Computed values

4H-Ag(10-10) slab, film thickness 5.1 Å by PBE => work function 4.50 eV; vs measured: Ag (phase not stated): work function 4.26 eV (relatively uncertain, photoemission)